Calculated properties

Within r2SCAN+D4, RbLi2BiCl6 [R-3, No. 148] is found to have a CBM effective mass of 1.12 m0.